According to r²SCAN+rVV10, a shorted MIM structure with HfN(001) plates and a (001)-oriented Pca2_1 Hf0.5Zr0.5O2 insulator (t_FE = 8 cation layers, ordered cations, B1-HfN strained to the FE lattice, abrupt monodomain model, P vs. cubic fluorite) (remark: not checked against measurements) has a lower principal strain of the electrode to fit the film (positive if tensile) of -0.2 % and a higher principal strain of the electrode to fit the film (positive if tensile) of 4.0 %.
According to r²SCAN+rVV10, a T-phase (P4mm) PbZr0.5Ti0.5O3 (001) layer between two grounded Cu (001) contacts (16 cation planes thick, ending in (Zr,Ti)O2 below and PbO above, ordered alloy, fcc Cu strained to fit the film, single domain) (remark: not checked against measurements) has a lower principal strain of the electrode to fit the film (positive if tensile) of 0.0 % and a higher principal strain of the electrode to fit the film (positive if tensile) of 0.0 %.